DFT results

HSE06 run on MgYNiCu [F-43m], (110) surface, 11.4 Å film finished: calculated band gap = 0.00 eV
r2SCAN run on La2 N1 Te1 [P4/nmm, No. 129] finished: E_f = -1.76 eV atom⁻¹
r2SCAN+rVV10 run on Cd4 O5 Zn1 [R3m, No. 160], Zn-site Cu, 1 of 4 replaced finished: total magnetization of the cell = 1.031 μB, largest on-site spin moment = 0.654 μB
HSE06 run on PtAl4Si [R-3m], (10-10) surface, 4.9 Å film finished: calculated band gap = 0.00 eV
PBEsol run on Ti3Pd5 [P4/mmm], Sn substituting for Pd (next to 2 Pd and 8 Ti), 1 in 20 finished: mean density of states in a window of roughly ±0.4 eV centred on E_F = 0.739 states/eV per atom
LDA run on As4 La1 Y3 [Cmmm, No. 65], neutral Y vacancy (site 1 of 2), 48-atom supercell finished: mean density of states in a window of roughly ±0.4 eV centred on E_F = 0.232 states/eV per atom
r2SCAN run on C14 TiZn2 [P63/mmc], Ni substituting for Zn (12-fold site), 1 in 24 finished: substitutional energy = -0.10 eV
r2SCAN run on PtCoO2 [R-3m], Zr substituting for Pt, 1 in 7 finished: mean density of states in a window of roughly ±0.4 eV centred on E_F = 0.284 states/eV per atom
r2SCAN run on Ba3 S1 Se2 [C2/c, No. 15], S-site Sb, 1 of 6 replaced finished: total magnetization of the cell = 1 μB
PBEsol run on Bi1 Ca1 Mg1 [I4/mmm, No. 139] finished: mean density of states in a window of roughly ±0.2 eV centred on E_F = 0.244 states/eV per atom, G_VRH = 25.62 GPa, Hill-averaged Young's modulus = 63.57 GPa, C11 = 75.99 GPa, C12 = 34.87 GPa, C13 = 15.48 GPa
PET-OMat-S (machine-learned potential) run on Mo1 S3 Te5 W3 [P1, No. 1], S-site Cl (site 3 of 3), 1 of 6 replaced (remark: doubtful: it includes the strain energy of another functional's geometry) finished: substitutional energy = 0.88 eV
r2SCAN run on Au1 Mg1 Y2, thin (110)-oriented layer, thickness ≈ 8 Å, Pd substituted for the outermost Au (remark: doubtful) finished: mean density of states in a window of roughly ±0.2 eV centred on E_F = 0.969 states/eV per atom
HISS run on Ba2 Cd1 O2 S2 Zn1 [P3m1, No. 156], (11-20) surface plane, thickness t = 8.2 Å finished: calculated band gap = 3.88 eV
r2SCAN run on half-Heusler TiPdGe, neutral Ge vacancy, 48 atoms per supercell, pure elements as reference finished: formation energy = 4.07 eV
HISS run on A15 Nb₃Te, Nb-site As, 8.33% As substitution finished: mean density of states in a window of roughly ±0.4 eV centred on E_F = 0.393 states/eV per atom
PBEsol run on Ba1 O3 Sn1 [R-3, No. 148] finished: E_f = -2.22 eV atom⁻¹
r2SCAN run on TaNbAu2 [Cmm2], (010) surface, 6.3 Å film finished: ⟨d_NN⟩ = 2.825 Å, film thickness measured between the outermost atomic centers = 4.372 Å, shortest interatomic distance = 2.774 Å
PBEsol run on Ir2Co4Pt [Imm2], (100) surface, 6.5 Å film finished: calculated band gap = 0.00 eV
r2SCAN run on Se1 Te1 Zr1, two-dimensional crystal finished: a-axis length = 3.921 Å, vertical distance between the top and bottom atoms = 3.301 Å
MACE-MPA-0 (machine-learned potential) run on Y3HfNi8 [R3m], neutral Y vacancy (next to 3 Hf, 12 Ni and 1 Y), 36-atom cell, from the pure elements finished: formation energy = 0.38 eV
PBEsol run on As1 F6 H1 K2 [P1, No. 1], neutral K vacancy (6-fold site), 30-atom supercell finished: total magnetization of the cell = 1 μB, largest on-site spin moment = 0.208 μB
SevenNet-0 (machine-learned potential) run on Co2NiCu [P3m1] (remark: without LO-TO splitting) finished: highest phonon wavenumber at q = 0 (without LO–TO splitting) = 234 cm^-1
r2SCAN+D3(BJ) run on Ta1 Te2 [P-6m2, No. 187], two-dimensional crystal, layer count 1 finished: energy of cleavage = 0.45 J m-2
HSE06 run on Sr8PtBi5 [I-4], neutral Bi vacancy (site 1 of 2), 28-atom cell, from the pure elements (remark: doubtful: it includes the strain energy of another functional's geometry) finished: formation energy = 1.02 eV